Calculated properties

| compound | space group | system | theory | result |
|---|---|---|---|---|
| MoNb₃Ta (010) | P-1 | 10.3-Å-thick slab | PBEsol | density of states within about 0.2 eV of the Fermi level 1.053 states/eV per atom |
| SnZrS₂Te₂ | P3m1 | W incorporated on the Sn sublattice (next to 6 Te), 1 of 8 replaced | r2SCAN+rVV10 | lattice constant a 3.830 Å; lattice constant c 25.62 Å; mean distance from the doped site to its 6 nearest neighbours 2.719 Å; change in volume per atom -0.642 % |